{"formula": "cation-anion co-doped m-ZrO2 (P21/c), V on 6.25% of cation sites, N on 3.12% of anion sites", "case": "stress-free, one quasi-random Zr30V2O62N2 cell", "xc": "r2SCAN+rVV10", "effective coordination number of V": 3.1, "mean bond length around V [Å]": 1.771, "effective coordination number of Zr": 6.7, "mean bond length around Zr [Å]": 2.141, "effective coordination number of O": 3.4, "mean bond length around O [Å]": 2.131}